Formula  Space group  System  Functional  Remark  Result
amorphous indium gallium zinc oxide with an atomic ratio of In:Ga:Zn = 3:1:1  -  In atom (neighbours O at 2.04, 2.06, 2.12 and 2.21 Å; H at 1.89 Å; nearest metal Zn at 3.01 Å; 1.89 Å from the defect) at interstitial H (charge 0; as H on metal; nearest metals Zn at 1.7 Å, In at 1.9 Å, In at 3.4 Å, In at 3.5 Å and Zn at 3.6 Å)  r2SCAN  a learned potential made the glass; the structure isn't a minimum in HSE06; this method's Ga and In couplings were 30 to 70% too small in two measured radicals; the isotropic part lacks core polarization; this form is never the stable one in HSE06  isotropic hyperfine interaction with the indium-115 nucleus -49.0 MHz; ¹¹⁵In HFCC (smallest-magnitude principal component) -10.0 MHz; middle eigenvalue of the In-115 hyperfine matrix (ordered by magnitude) -63.0 MHz; strongest principal hyperfine coupling to the indium-115 nucleus -73.0 MHz
gas-phase dissociative ionization e⁻ + MoCl4(NCMe)2 → MoCl3(NCMe)2⁺ + Cl + 2 e⁻  -  NCMe: acetonitrile  B2GP-PLYP-D3(BJ)//ωB97X-D3(BJ)  not checked against measurements  thermodynamic energy threshold E_thr at 0 K 8.88 eV
4-formula-unit SrTiO3 perovskite supercell with 1 La substituted for Sr and 1 Al for Ti  -  most stable candidate in the search, +1% biaxially strained (001) layer with P1 symmetry  HSE06 on r²SCAN+rVV10 geometries  not checked against measurements; for one orientation of the dopants  computed electronic band gap 3.45 eV
amorphous InGaZnO4 (cooled at 270 K/ps)  -  Ga atom (bonded to 4 O; 3.13 Å from the defect) at interstitial H (charge -1; as H on metal; nearest metals In at 1.9 Å, In at 1.9 Å, Zn at 2.9 Å, Ga at 3.1 Å and Zn at 3.7 Å)  LAK on r²SCAN geometries  such values missed their lab check; a learned potential made the glass; usually not the lowest form at this charge  ⁷¹Ga QCC (C_Q) -21.3 MHz
W at the coincidence interface between Cu(111) and bcc Ta(110)  -  interfacial solute density of one atom per 0.78 nm², 14:10 surface cells in coincidence at 10.2°, tantalum layer strained by 3.1% and -2.7%  r2SCAN  not checked against measurements; an idealized interface, with no sites tried inside the Ta; the conductor would break within itself first  free-surface segregation energy E_seg (substitutional site in bulk Cu → Ta fracture surface, negative if bound) -0.28 eV
the gas-phase dissociative electron attachment e⁻ + InMe(NMe3) → InMe⁻ + NMe3  -  -  CCSD(T)//ωB97X-D3(BJ)  not checked against measurements  thermodynamic energy threshold E_thr at 0 K 0.35 eV
gas-phase reaction Sc(acac)3 → Sc(acac)2 + acac  -  acac: acetylacetonato  a collision-limit estimate on r²SCAN-D4//PBE0-D3(BJ)  not checked against measurements; the functionals disagree widely  upper-limit estimate of log10(k_∞ / s⁻¹) at T = 200 °C -26.2; upper-limit estimate of log10(k_∞ / s⁻¹) at T = 300 °C -18.0; upper-limit estimate of log10(k_∞ / s⁻¹) at T = 400 °C -12.2
orthorhombic NiSi  Pnma, orthorhombic  germanium substitutional on nickel  PBEsol  not checked against measurements  relaxation volume ΔV_rel 8.4 Å^3; formation energy sensitivity to equibiaxial tensile strain in the (001) plane, ∂E_form/∂ε -176 meV/%; strain derivative of the defect formation energy under uniaxial tension along [100] 2 meV/%